- Si(100)-(2×1), with one NH2 and one H on each dimer, and every NH2 on the same side of the row, surface N atom (bonded to 2 H and Si, and to Al of the adsorbate; donating an H bond to N; 0.1 Å below the adsorbate-free surface's top heavy atom) beside intact adsorbed AlMe3, coverage 0.85 per nm²: HSE06 ΔSCF on r2SCAN+rVV10 geometries (remark: its lab check passed, but had no case like this) N 1s core-level binding energy (CLBE, from the surface's pre-adsorption vacuum level, aligned to one measured peak) 403.23 eV
- cadmoselite (CdSe), substitutional vanadium impurity at the cadmium site: HSE06 (remark: this method missed its lab check) highest stable charge state 1 e, lowest stable charge state 0.00 e
- SiC (space group P6₃mc, no. 186), Li interstitial at the (4,4) quadruple Shockley stacking fault on the (0001) plane, 4H polytype, Zhdanov symbol read towards the Si-terminated face, charge state q = +1: PBEsol on rescaled r2SCAN geometries (VASP) (remark: not checked against measurements; uncertain by about 0.01 eV from the potential step across the fault) segregation energy at the lowest site near the fault centre, negative if bound, from the lower-energy side of the polar fault 0.063 eV
- α-quartz SiO2 (space group P3221), Cd on Si's site, charge +2, spin 2, about C2 symmetry, nucleus: O with 2 Si at 1.59 to 1.63 Å, 2.47 Å from the atom with the most spin, mean of 2 alike: HSE06 (remark: a lower, rearranged state exists; the ground state is unsure) p-orbital spin population in the atom's PAW sphere 0.093 electrons
- gaseous TaF2Cl2, name: dichlorodifluorotantalum: G0W0@ωB97X-D3(BJ)//ωB97X-D3(BJ) (remark: not checked against measurements) ionization energy of occupied level 13, counted from the highest, degenerate levels grouped 25.2 eV, ionization energy of occupied level 14, counted from the highest, degenerate levels grouped 36.1 eV, ionization energy of occupied level 15, counted from the highest, degenerate levels grouped 36.9 eV
- bare molybdenum (110) substrate, band of the symmetric Mo-N stretch of NH2 bonded to two Mo (one mode per cell) at the reacting site after the step NH3 → NH2* + H* (NH3 dissociates at a bond to H), slab model with a cell area of 1.1 nm²: rev-vdW-DF2 (remark: such values missed their lab check in r2SCAN+rVV10; the product may have lower forms) harmonic vibrational frequency 508 cm-1
- gaseous Ru(CO)3(OH2), name: aquatricarbonylruthenium: binary-encounter-Bethe (BEB) theory on G0W0 levels//ωB97X-D3(BJ) (remark: not checked against measurements) total EI cross section (50 eV) 17.2 Å², total EI cross section (70 eV) 18.7 Å², total EI cross section (100 eV) 18.7 Å², total EI cross section (200 eV) 15.6 Å², total EI cross section (500 eV) 9.58 Å², total EI cross section (1000 eV) 5.92 Å²
- VAl3 (space group I4/mmm), D022 structure, in shear on (001) along [010], other stresses relaxed: r²SCAN (remark: past the first instability in r2SCAN) minimum V–Al distance at maximum stress among atoms that are neighbors in the unstrained crystal 2.57 Å, longest V-Al distance at maximum stress among pairs that are neighbours in the undeformed lattice 3.39 Å, min. Al-Al distance at max. stress (neighbors defined at zero strain) 2.57 Å, largest separation of initially neighboring aluminum atoms at the highest stress reached 3.25 Å
- the gas-phase ligand exchange WOF4 + GeH4 → WH(O)F3 + GeH3F: r2SCAN-D4//ωB97X-D3(BJ) (remark: not checked against measurements) ΔH‡ (298 K, singlet path, vs. separated reactants) 106.7 kJ mol⁻¹
- gas-phase ligand exchange between Rh(CH₃)Cl₂ and Al(CH₃)₃ to form Rh(CH₃)₂Cl and Al(CH₃)₂Cl: PBE0-D3(BJ)//ωB97X-D3(BJ) (remark: not checked against measurements) enthalpy change of the reaction at 298 K -103.3 kJ mol⁻¹
- InGaZnO₄ in a low-density amorphous state at 4.75 g/cm³, O atom (bonded to 1 In and 3 Zn; 2.73 Å from the defect) at two interstitial H from a split H2 (charge 0; as one H on metal and a hydroxyl; the metals nearest to either H are Zn at 1.9 Å, In at 1.9 Å, Ga at 2.4 Å, In at 2.5 Å and Zn at 3.2 Å): r²SCAN (remark: such values missed their lab check; a learned potential made the glass; the sign means little, as η is near 1) ¹⁷O C_Q 1.52 MHz, asymmetry parameter η of the electric field gradient tensor 0.90
- Ru(CH2CHCHCH2)(PhEt)/purge/O₃/purge/H₂/purge sequence for thermal ALD of Ru on Ru(101̄1), doses: 10 Pa for 2 s then 100 Pa for 10 s then 100 Pa for 10 s, with 5 s purges, PhEt: ethylbenzene: a mean-field microkinetic model on rev-vdW-DF2 (worse than guessing on published processes) (remark: this model missed its lab check; the precursor already loosens a ligand as it lands; the model has no sink for the precursor's carbon, so any that stays limits growth; saturation is unsure, as dense layers rebuild the surface; self-limited growth) net Ru GPC at 200 °C 1.4 atoms/nm², net Ru GPC at 300 °C 1.7 atoms/nm², net Ru GPC at 400 °C 2.0 atoms/nm²